First-principles data

[r2SCAN+D3(BJ)] LaSnTe3 [P-31m]: heat of formation = -0.9 eV per atom
[r2SCAN] Ba3Ge4 [Immm, no. 71], at 6 GPa: average DOS within approximately ±0.2 eV of the Fermi level = 0.413 states/eV per atom
[LDA] Hf3VCo4 [P4/mmm, no. 123] (remark: doubtful): frequency of the lowest Γ-point optical mode (negative values denote imaginary frequencies) = 47.20 cm⁻¹
[PBEsol] Pb4SnSeTe4 [I4/mmm, no. 139]: shear modulus (VRH average) = 27.67 GPa, Hill-averaged Young's modulus = 69.20 GPa, c11 = 81.73 GPa, c12 = 51.17 GPa, c13 = 5.49 GPa
[HSE06] Pb2Zn4SSe5 [Cm, no. 8]: mass density = 5.707 g/cm3, average distance from each atom to its closest neighbor = 2.499 Å, unit-cell edge length a = 13.40 Å, unit-cell parameter b = 4.102 Å, lattice parameter c = 12.31 Å, β (conventional cell) = 108.5 °
[revTPSS] LuPt5 [P6/mmm, no. 191]: average DOS within approximately ±0.2 eV of the Fermi level = 0.774 states/eV per atom
[HSE06+D3(BJ)] YHCl2 [P63/mmc, no. 194], +0.5% uniaxial strain along [1-100]: CBM effective mass = 0.78 m_0
[MACE-MPA-0 (machine-learned potential)] InGaB2N4 [I-42m, no. 121]: shear modulus (VRH average) = 108.6 GPa, Hill-averaged Young's modulus = 279.6 GPa, c11 = 296.4 GPa, c12 = 159.1 GPa, c13 = 173.6 GPa, c33 = 384.1 GPa
[MACE-MPA-0+D3(BJ) (machine-learned potential)] CdHgZn2Te4 [Aem2], Cm order with 62% unlike pairs: shear modulus (VRH average) = 15.57 GPa, Hill-averaged Young's modulus = 42.03 GPa, maximum zone-centre vibrational frequency of the computational cell = 180.8 cm⁻¹, E − E(Pm order, 46% unlike pairs) = -1.974 meV per atom, Poisson's ratio νH in the Hill approximation = 0.349, vL (polycrystal) = 3.283 km/s
[PBEsol] Ta2Ru7Co [P3m1, no. 156]: average DOS within approximately ±0.2 eV of the Fermi level = 0.930 states/eV per atom, spin polarization ratio near the Fermi energy = -3.21 %, largest atomic spin magnetic moment = 0.798 μB
[PBEsol+D3] CsHgZn3As3 [Pmm2, no. 25]: cell volume per atom = 23 Å3/atom
[r2SCAN+D3(BJ)] Ca2HgO3 [Immm, no. 71]: static dielectric constant = 19
[r2SCAN+rVV10] TaZrSTe3 [P3m1]: heat of formation = -0.9 eV per atom
[WC] L12 VPd3: total magnetic moment per atom = 0.3 μB per atom
[r2SCAN] Hf2WTiO8 [C222, no. 21]: total magnetic moment per atom = 0.2 μB per atom
[r2SCAN] SC16 GaAs [Pa-3]: vL (polycrystal) = 4.859 km/s, speed of sound (shear waves, polycrystal) = 2.973 km/s, Debye temperature ΘD from the average sound velocity = 353.7 K; vs experiment: GaAs (F-43m): longitudinal speed of sound = 5.15 km/s (acoustic velocity for backward Brillouin scattering), transverse speed of sound = 3.35 km/s (single crystal, 300 K, piezoelectrically active shear mode); GaAs (zincblende, F-43m): Debye temperature = 344 K (300 K)